crystal & space group & method & elastic constant C46 [GPa] \\
\hline
CrO6SbSr2 & No. 12 & r2SCAN+U & 11.8 \\